Simulation summary

NbTi2Si6 in C222 was studied in MACE-MPA-0 (machine-learned potential), where its lowest zone-center optical phonon frequency (negative if imaginary) equals 164.2 1/cm.